Calculated properties

Si: silicon with 2 Al and 1 P added, and 4 Si removed, in charge state −2, structure 9933d4 | PBEsol | energy from the start 0.31 eV